Relaxed structures from a DFT study of Sb on Al's site at the Sb core of the 90° Shockley partial in AlSb (F-43m)

They can include metastable forms and reference structures, such as a clean host or a free molecule. Learned potentials proposed many of the starting structures, and made any amorphous part.

The host after the guest has left (288 Al and 288 Sb atoms), relaxed in r2SCAN:
576
Lattice="21.3824 -21.4636 0.0156 23.9224 21.4636 -0.0279 0 0 17.4789" pbc="T T T"
Sb 22.235 -18.333 0.035
Al 24.731 -17.421 0.027
Sb 17.06 -14.754 0.015
Sb 24.624 -14.747 0.012
Al 19.585 -13.855 0.015
Sb 19.563 -11.173 0.007
Sb 22.141 -7.599 0.001
Al 9.378 -6.684 0.009
Sb 9.284 -3.994 0.018
Al 34.719 -3.312 0.041
Al 4.184 -3.122 0.021
Sb 41.698 -0.473 0.027
Al 39.188 0.443 0.015
Sb 38.571 3.078 0.018
Al 41.089 4.028 0.01
Al 20.7 7.603 -0.014
Sb 20.731 10.266 -0.011
Sb 28.26 10.289 -0.019
Al 23.231 11.182 -0.014
Sb 23.198 13.857 -0.008
Sb 30.773 13.867 -0.02
Al 25.705 14.76 -0.01
Sb 25.595 17.437 -0.003
Al 20.575 18.31 -0.007
Sb 3.821 -0.45 0.104
Al 1.267 0.467 0.075
Al 8.646 0.465 0.085
Sb 35.219 -0.687 0.313
Al 15.096 0.665 0.283
Al 12.711 0.668 1.44
Sb 13.321 -3.911 2.026
Sb 37.782 -0.693 1.963
Al 13.261 -6.625 2.118
Al 38.256 -3.318 2.146
Al 26.451 0.466 2.136
Sb 11.921 3.173 2.062
Al 29.377 4.012 2.133
Al 7.049 4.097 2.147
Al 14.373 4.15 2.148
Al 9.463 7.649 2.12
Al 32.039 7.566 2.14
Sb 18.455 -18.341 2.227
Al 20.967 -17.427 2.22
Sb 20.852 -14.754 2.202
Sb 28.352 -14.71 2.17
Al 15.729 -13.912 2.197
Al 23.365 -13.85 2.194
Sb 15.742 -11.204 2.187
Sb 23.34 -11.176 2.187
Sb 30.822 -11.165 2.16
Al 10.691 -10.26 2.193
Al 18.282 -10.295 2.193
Al 25.851 -10.26 2.184
Al 33.337 -10.334 2.17
Sb 33.328 -7.691 2.174
Sb 18.336 -7.604 2.197
Sb 25.896 -7.59 2.18
Sb 10.709 -7.54 2.19
Al 35.851 -6.923 2.187
Al 20.883 -6.713 2.187
Al 28.413 -6.689 2.17
Sb 35.831 -4.302 2.216
Sb 5.495 -3.999 2.211
Sb 21.023 -4.032 2.194
Sb 28.53 -4.017 2.168
Al 8.021 -3.06 2.242
Al 15.963 -3.094 2.158
Al 23.574 -3.119 2.177
Al 31.052 -3.125 2.177
Sb 23.89 -0.451 2.179
Sb 31.363 -0.456 2.165
Al 19.022 0.443 2.197
Al 42.786 0.458 2.249
Sb 34.489 3.042 2.199
Sb 4.595 3.123 2.195
Sb 19.286 3.109 2.171
Sb 26.802 3.133 2.155
Al 37.13 3.865 2.178
Al 21.802 4.019 2.173
Sb 37.115 6.592 2.168
Sb 21.922 6.693 2.171
Sb 29.481 6.702 2.153
Sb 14.439 6.79 2.168
Al 16.963 7.589 2.164
Al 24.438 7.608 2.168
Sb 16.977 10.239 2.155
Sb 24.482 10.288 2.172
Sb 32.08 10.275 2.154
Al 19.474 11.143 2.17
Al 27.002 11.192 2.169
Sb 19.441 13.808 2.17
Sb 26.98 13.875 2.176
Al 21.926 14.737 2.175
Al 29.505 14.778 2.173
Sb 21.811 17.411 2.186
Al 24.295 18.328 2.18
Sb 23.945 21 2.212
Sb 16.506 -0.461 2.253
Al 33.904 0.406 2.336
Al 5.09 0.471 2.277
Sb 7.696 -0.384 2.417
Sb 12.771 -0.415 3.977
Al 29.591 -10.277 4.348
Sb 14.507 -7.543 4.338
Al 12.15 -3.027 4.265
Sb 27.612 -0.439 4.345
Al 38.733 0.331 4.343
Al 30.143 0.476 4.328
Sb 15.549 3.121 4.312
Sb 30.594 3.133 4.348
Al 25.563 4.034 4.345
Al 10.726 4.129 4.277
Sb 18.171 6.666 4.347
Sb 25.692 6.716 4.349
Sb 10.71 6.779 4.292
Al 28.229 7.618 4.341
Sb 13.204 10.284 4.347
Sb 28.285 10.309 4.348
Al 15.736 11.073 4.349
Al 30.822 11.216 4.34
Sb 15.725 13.708 4.347
Sb 30.838 13.925 4.346
Sb 22.238 -18.336 4.402
Al 24.734 -17.419 4.391
Sb 17.021 -14.808 4.382
Sb 24.618 -14.749 4.378
Al 19.553 -13.889 4.382
Al 27.116 -13.838 4.369
Sb 11.952 -11.21 4.377
Sb 19.548 -11.204 4.374
Sb 27.085 -11.17 4.365
Al 14.476 -10.259 4.362
Al 22.076 -10.297 4.371
Sb 22.133 -7.618 4.367
Sb 29.611 -7.617 4.355
Al 32.125 -6.768 4.357
Al 17.071 -6.681 4.379
Al 24.656 -6.698 4.362
Al 9.454 -6.57 4.379
Sb 32.176 -4.109 4.359
Sb 39.48 -4.12 4.37
Sb 17.171 -3.988 4.389
Sb 24.795 -4.024 4.361
Sb 9.482 -3.831 4.388
Al 34.673 -3.262 4.369
Al 4.148 -3.135 4.387
Al 19.764 -3.127 4.374
Al 27.323 -3.109 4.351
Sb 35.082 -0.646 4.446
Sb 3.768 -0.464 4.404
Sb 20.117 -0.462 4.438
Sb 41.422 -0.472 4.358
Al 15.276 0.443 4.423
Al 22.679 0.45 4.385
Al 1.219 0.458 4.416
Sb 38.469 3.017 4.365
Sb 23.023 3.115 4.358
Sb 8.232 3.253 4.357
Al 18.06 3.999 4.351
Al 33.19 3.991 4.358
Al 41.021 3.965 4.369
Sb 33.277 6.682 4.352
Al 35.843 7.533 4.356
Al 13.208 7.642 4.352
Al 20.678 7.575 4.355
Sb 20.714 10.247 4.353
Al 23.217 11.167 4.357
Sb 23.18 13.845 4.361
Al 18.185 14.679 4.353
Al 25.687 14.747 4.359
Sb 25.566 17.424 4.366
Al 20.536 18.339 4.356
Al 8.806 0.669 4.667
Al 11.182 0.663 5.806
Sb 11.907 3.171 6.444
Sb 15.736 -11.217 6.542
Sb 30.82 -11.178 6.529
Al 25.842 -10.268 6.546
Al 33.33 -10.334 6.545
Sb 33.321 -7.693 6.541
Sb 18.339 -7.62 6.548
Sb 25.885 -7.597 6.548
Al 35.846 -6.935 6.539
Al 28.401 -6.698 6.539
Al 13.258 -6.622 6.541
Sb 35.81 -4.316 6.516
Sb 21.024 -4.044 6.547
Sb 28.507 -4.027 6.543
Sb 13.316 -3.906 6.533
Al 23.573 -3.128 6.549
Al 31.024 -3.14 6.535
Sb 31.27 -0.469 6.532
Al 33.799 0.372 6.471
Al 26.438 0.476 6.546
Sb 34.436 3.019 6.534
Sb 19.263 3.097 6.544
Sb 26.787 3.142 6.542
Al 37.082 3.828 6.549
Al 21.79 4.005 6.542
Al 29.346 4.041 6.537
Al 14.4 4.052 6.506
Sb 37.102 6.566 6.543
Sb 14.428 6.713 6.523
Sb 21.917 6.683 6.539
Sb 29.469 6.724 6.538
Al 9.467 7.633 6.491
Al 16.947 7.555 6.532
Al 24.437 7.595 6.537
Al 32.018 7.609 6.535
Sb 16.977 10.205 6.531
Sb 24.479 10.275 6.537
Sb 32.071 10.304 6.535
Al 19.468 11.133 6.536
Al 27.001 11.175 6.536
Sb 19.437 13.8 6.537
Sb 26.973 13.857 6.536
Al 21.916 14.746 6.541
Al 29.497 14.751 6.529
Sb 21.794 17.426 6.545
Al 24.282 18.338 6.547
Sb 18.428 -18.358 6.58
Al 20.948 -17.443 6.577
Sb 20.838 -14.766 6.568
Sb 28.349 -14.709 6.566
Al 15.714 -13.927 6.56
Al 23.354 -13.862 6.563
Sb 23.331 -11.185 6.557
Al 10.69 -10.259 6.558
Al 18.277 -10.31 6.555
Sb 10.709 -7.541 6.561
Al 20.883 -6.723 6.551
Sb 5.475 -4.031 6.554
Al 38.222 -3.308 6.574
Al 7.994 -3.087 6.556
Al 15.93 -3.063 6.597
Sb 23.906 -0.461 6.557
Al 18.838 0.442 6.62
Al 42.66 0.427 6.572
Al 4.915 0.472 6.599
Sb 4.591 3.137 6.559
Al 7.059 4.1 6.568
Sb 23.885 21.008 6.565
Sb 37.75 -0.678 6.659
Sb 7.417 -0.456 6.661
Sb 16.221 -0.389 6.765
Sb 11.149 -0.443 8.334
Sb 35.092 -0.682 8.485
Al 11.814 -3.056 8.627
Al 10.736 4.116 8.636
Sb 17.026 -14.79 8.748
Sb 24.62 -14.75 8.746
Al 27.106 -13.806 8.738
Sb 11.949 -11.205 8.746
Sb 19.548 -11.191 8.745
Sb 27.082 -11.147 8.733
Al 14.485 -10.289 8.729
Al 22.077 -10.288 8.742
Al 29.594 -10.272 8.714
Sb 14.538 -7.588 8.704
Sb 22.13 -7.609 8.742
Sb 29.617 -7.611 8.721
Al 32.131 -6.762 8.723
Al 9.379 -6.685 8.748
Al 17.094 -6.712 8.737
Al 24.657 -6.698 8.738
Sb 32.185 -4.102 8.712
Sb 17.227 -4.031 8.735
Sb 24.791 -4.022 8.741
Al 34.699 -3.306 8.679
Al 4.18 -3.125 8.749
Al 19.799 -3.144 8.741
Al 27.322 -3.105 8.735
Sb 20.162 -0.481 8.741
Sb 27.619 -0.435 8.746
Al 22.704 0.449 8.744
Al 30.156 0.478 8.742
Sb 38.491 3.032 8.74
Sb 8.29 3.138 8.726
Sb 23.017 3.115 8.732
Sb 30.596 3.136 8.726
Sb 15.617 3.255 8.729
Al 25.557 4.029 8.737
Al 33.192 3.992 8.708
Al 41.036 3.985 8.732
Al 18.122 4.068 8.728
Sb 18.197 6.719 8.726
Sb 25.681 6.708 8.729
Sb 33.278 6.684 8.72
Sb 10.7 6.765 8.675
Al 35.842 7.538 8.724
Al 13.209 7.614 8.706
Al 20.701 7.605 8.722
Al 28.218 7.602 8.734
Sb 13.203 10.262 8.708
Sb 20.728 10.271 8.721
Sb 28.261 10.286 8.729
Al 15.732 11.066 8.713
Al 23.231 11.181 8.72
Al 30.795 11.174 8.732
Sb 15.722 13.704 8.706
Sb 23.194 13.857 8.719
Sb 30.774 13.864 8.725
Al 18.189 14.659 8.728
Al 25.702 14.757 8.721
Sb 25.59 17.435 8.72
Al 20.54 18.324 8.738
Sb 22.236 -18.339 8.757
Al 24.731 -17.423 8.757
Al 19.558 -13.877 8.75
Sb 39.489 -4.143 8.757
Sb 9.288 -3.996 8.756
Sb 3.804 -0.454 8.82
Sb 41.471 -0.478 8.812
Al 1.242 0.458 8.763
Al 8.654 0.463 8.819
Al 38.837 0.359 8.864
Al 15.099 0.666 9.023
Al 12.714 0.668 10.179
Al 34.009 0.412 10.684
Sb 13.32 -3.91 10.766
Sb 11.921 3.173 10.804
Sb 18.462 -18.334 10.935
Al 20.974 -17.422 10.938
Sb 20.857 -14.749 10.931
Sb 28.353 -14.708 10.907
Al 15.736 -13.905 10.936
Al 23.369 -13.847 10.928
Sb 15.745 -11.199 10.924
Sb 23.344 -11.172 10.924
Sb 30.824 -11.162 10.897
Al 10.691 -10.259 10.936
Al 18.285 -10.292 10.933
Al 25.854 -10.256 10.923
Al 33.339 -10.331 10.907
Sb 33.333 -7.686 10.907
Sb 18.338 -7.601 10.937
Sb 25.903 -7.585 10.92
Sb 10.709 -7.539 10.93
Al 35.857 -6.92 10.898
Al 20.885 -6.711 10.93
Al 28.42 -6.683 10.909
Al 13.261 -6.624 10.856
Sb 35.844 -4.297 10.862
Sb 5.495 -3.998 10.942
Sb 21.025 -4.031 10.939
Sb 28.545 -4.01 10.91
Al 15.961 -3.095 10.898
Al 23.576 -3.117 10.933
Al 31.07 -3.116 10.896
Sb 31.44 -0.45 10.872
Al 19.018 0.444 10.944
Al 42.819 0.469 10.908
Sb 4.595 3.124 10.926
Sb 19.285 3.109 10.916
Sb 26.804 3.135 10.926
Sb 34.514 3.053 10.863
Al 37.151 3.878 10.917
Al 21.801 4.021 10.919
Al 29.379 4.014 10.942
Al 7.05 4.098 10.882
Al 14.373 4.151 10.889
Sb 37.122 6.601 10.912
Sb 21.922 6.694 10.909
Sb 29.482 6.703 10.923
Sb 14.439 6.79 10.912
Al 16.962 7.59 10.912
Al 24.437 7.61 10.913
Al 32.04 7.566 10.934
Al 9.464 7.651 10.858
Sb 16.977 10.24 10.912
Sb 24.481 10.289 10.909
Sb 32.08 10.275 10.918
Al 19.476 11.138 10.909
Al 27.001 11.193 10.912
Sb 19.446 13.801 10.913
Sb 26.98 13.877 10.91
Al 21.93 14.733 10.906
Al 29.505 14.78 10.912
Sb 21.819 17.406 10.905
Al 24.302 18.326 10.904
Sb 23.965 21 10.91
Al 38.275 -3.326 10.977
Al 8.021 -3.06 10.976
Sb 16.503 -0.461 10.996
Sb 23.896 -0.449 10.952
Al 5.091 0.472 10.989
Al 26.459 0.467 10.96
Sb 7.697 -0.383 11.147
Sb 37.823 -0.7 11.205
Sb 35.253 -0.687 12.75
Sb 12.763 -0.414 12.717
Al 34.725 -3.312 13.035
Al 12.146 -3.027 13.005
Al 10.725 4.135 13.016
Sb 10.711 6.787 13.032
Sb 22.239 -18.328 13.128
Al 24.736 -17.414 13.123
Sb 17.065 -14.759 13.116
Sb 24.625 -14.742 13.114
Al 19.59 -13.859 13.118
Al 27.123 -13.83 13.106
Sb 11.955 -11.203 13.117
Sb 19.569 -11.179 13.112
Sb 27.096 -11.161 13.103
Al 14.481 -10.253 13.1
Al 22.095 -10.28 13.11
Al 29.602 -10.263 13.087
Sb 22.15 -7.603 13.107
Sb 29.632 -7.6 13.092
Sb 14.509 -7.537 13.077
Al 17.073 -6.677 13.118
Al 24.674 -6.686 13.105
Al 32.146 -6.737 13.088
Al 9.452 -6.568 13.119
Sb 32.197 -4.073 13.093
Sb 17.171 -3.985 13.129
Sb 24.824 -4.013 13.104
Sb 9.477 -3.829 13.127
Al 4.155 -3.132 13.117
Al 19.765 -3.125 13.117
Al 27.36 -3.095 13.106
Sb 3.793 -0.459 13.124
Sb 41.722 -0.47 13.124
Sb 27.761 -0.44 13.105
Al 39.215 0.443 13.147
Al 1.255 0.472 13.115
Al 22.675 0.453 13.143
Sb 15.545 3.12 13.053
Sb 23.021 3.119 13.105
Sb 30.667 3.08 13.112
Sb 38.577 3.076 13.087
Sb 8.228 3.258 13.095
Al 33.288 3.877 13.114
Al 18.055 4.001 13.093
Al 25.561 4.039 13.105
Al 41.094 4.025 13.093
Sb 33.321 6.604 13.111
Sb 18.169 6.667 13.093
Sb 25.689 6.721 13.097
Al 35.86 7.541 13.1
Al 20.677 7.573 13.093
Al 28.226 7.624 13.098
Al 13.209 7.655 13.093
Sb 20.717 10.242 13.091
Sb 13.206 10.3 13.089
Sb 28.283 10.315 13.094
Al 15.731 11.113 13.094
Al 23.218 11.167 13.093
Al 30.822 11.22 13.094
Sb 15.72 13.76 13.092
Sb 23.186 13.844 13.093
Sb 30.836 13.929 13.091
Al 18.21 14.66 13.111
Al 25.691 14.75 13.093
Sb 25.574 17.426 13.093
Al 20.587 18.311 13.1
Sb 39.53 -4.148 13.153
Sb 20.115 -0.46 13.185
Al 15.268 0.444 13.164
Al 30.377 0.392 13.197
Al 8.796 0.673 13.403
Al 11.174 0.665 14.548
Sb 11.903 3.173 15.182
Al 14.396 4.055 15.245
Al 9.473 7.651 15.231
Sb 18.461 -18.331 15.323
Al 20.975 -17.424 15.319
Sb 20.861 -14.748 15.308
Sb 28.355 -14.699 15.306
Al 15.776 -13.869 15.299
Al 23.373 -13.848 15.303
Sb 15.763 -11.173 15.282
Sb 23.347 -11.172 15.297
Sb 30.836 -11.155 15.269
Al 10.69 -10.259 15.298
Al 18.302 -10.282 15.294
Al 25.856 -10.255 15.285
Al 33.345 -10.29 15.284
Sb 18.353 -7.599 15.288
Sb 25.907 -7.585 15.288
Sb 33.348 -7.639 15.283
Sb 10.707 -7.541 15.301
Al 35.862 -6.82 15.284
Al 20.897 -6.709 15.289
Al 28.425 -6.682 15.279
Al 13.256 -6.622 15.281
Sb 35.85 -4.169 15.28
Sb 5.471 -4.021 15.295
Sb 21.038 -4.033 15.285
Sb 28.565 -4.016 15.282
Sb 13.311 -3.906 15.272
Al 38.284 -3.182 15.298
Al 7.992 -3.084 15.296
Al 15.926 -3.064 15.337
Al 23.59 -3.118 15.285
Al 31.071 -3.046 15.28
Sb 23.948 -0.455 15.289
Sb 31.796 -0.494 15.28
Sb 38.09 -0.494 15.313
Al 35.507 0.373 15.28
Al 4.907 0.478 15.342
Al 26.503 0.462 15.272
Al 42.876 0.477 15.32
Sb 34.72 2.985 15.278
Sb 4.585 3.144 15.3
Sb 19.258 3.095 15.283
Sb 26.817 3.135 15.277
Al 21.782 4.009 15.281
Al 29.391 4.018 15.273
Al 37.256 3.951 15.288
Al 7.056 4.107 15.309
Sb 14.425 6.718 15.262
Sb 21.913 6.686 15.279
Sb 29.484 6.707 15.275
Sb 37.177 6.653 15.28
Al 16.941 7.569 15.271
Al 24.429 7.604 15.277
Al 32.042 7.568 15.272
Sb 16.971 10.224 15.27
Sb 24.476 10.283 15.278
Sb 32.081 10.276 15.273
Al 19.476 11.117 15.278
Al 26.996 11.185 15.276
Sb 19.46 13.776 15.282
Sb 26.97 13.867 15.277
Al 21.937 14.734 15.283
Al 29.494 14.761 15.27
Sb 21.836 17.41 15.288
Al 24.318 18.334 15.288
Sb 24.031 21.015 15.307
Sb 7.412 -0.451 15.403
Al 18.827 0.442 15.359
Sb 16.212 -0.39 15.504
Sb 11.141 -0.442 17.076
Al 30.331 0.394 17.332
Sb 14.539 -7.585 17.444
Al 11.811 -3.055 17.368
Sb 27.726 -0.44 17.45
Sb 30.657 3.081 17.436
Al 33.277 3.884 17.433
Al 10.735 4.121 17.376
Sb 33.315 6.609 17.436
Sb 10.701 6.772 17.414
Al 13.209 7.625 17.443
Sb 13.205 10.276 17.444
Al 15.727 11.102 17.448
Sb 15.716 13.75 17.445
Al 18.202 14.661 17.45
Al 27.11 -13.802 17.479
Sb 11.952 -11.202 17.485
Sb 27.089 -11.141 17.474
Al 14.489 -10.285 17.47
Al 22.09 -10.276 17.481
Al 29.601 -10.263 17.455
Sb 29.63 -7.601 17.464
Al 17.095 -6.709 17.477
Al 24.668 -6.69 17.473
Al 32.142 -6.737 17.474
Sb 32.193 -4.077 17.464
Sb 39.518 -4.145 17.451
Sb 17.228 -4.029 17.473
Sb 24.81 -4.016 17.473
Al 19.8 -3.143 17.475
Al 27.345 -3.098 17.454
Sb 20.162 -0.48 17.469
Al 22.704 0.45 17.456
Sb 8.287 3.141 17.466
Sb 23.017 3.116 17.462
Sb 15.613 3.254 17.466
Al 25.557 4.031 17.453
Al 18.118 4.069 17.465
Sb 18.196 6.72 17.458
Sb 25.68 6.711 17.46
Al 35.855 7.542 17.458
Al 28.216 7.605 17.455
Al 30.795 11.176 17.455
